At the r2SCAN-D4//ωB97X-D3(BJ) level, the gas-phase ion-pair formation e⁻ + SiMe2(NH2)2 → SiMe2(NH2)⁺ + NH2⁻ + e⁻ (remark: not checked against measurements) shows a thermochemical threshold at 0 K of 9.62 eV.
At the r2SCAN-D4//ωB97X-D3(BJ) level, the gas-phase dissociative electron attachment e⁻ + GeMe3(CF3) → GeMe2(CF3) + CH3⁻ (remark: not checked against measurements) shows a thermochemical threshold at 0 K of 3.34 eV.
At the r2SCAN-D4//ωB97X-D3(BJ) level, gas-phase negative ion formation via e⁻ + GeF₃ → GeF₂⁻ + F (remark: not checked against measurements) shows a thermochemical threshold at 0 K of 2.19 eV.
According to B2GP-PLYP-D3(BJ)//ωB97X-D3(BJ), the gas-phase dissociative electron attachment e⁻ + Ru(OMe)3 → Ru(OMe)2 + OCH3⁻ (remark: not checked against measurements) has a thermochemical threshold at 0 K of 1.41 eV.
At the B2GP-PLYP-D3(BJ)//ωB97X-D3(BJ) level, the gas-phase ion-pair formation e⁻ + Ti(iPr)(OMe)3 → Ti(OMe)3⁺ + iPr⁻ + e⁻ (remark: not checked against measurements) shows a thermochemical threshold at 0 K of 8.99 eV.
At the B2GP-PLYP-D3(BJ)//ωB97X-D3(BJ) level, the gas-phase dissociative ionization e⁻ + Ta(NEt)Cl3 → Ta(NEt)Cl2⁺ + Cl + 2 e⁻ (remark: not checked against measurements) shows a thermochemical threshold at 0 K of 12.62 eV.
According to PBE0-D3(BJ)//ωB97X-D3(BJ), the gas-phase dissociative ionization e⁻ + RuCpMe → RuMe + Cp⁺ + 2 e⁻ (remark: not checked against measurements) has a thermochemical threshold at 0 K of 11.97 eV.
At the ωB97M-V//ωB97X-D3(BJ) level, the gas-phase dissociative electron attachment e⁻ + InMeI → InMe + I⁻ (remark: not checked against measurements) shows a thermochemical threshold at 0 K of -1.34 eV.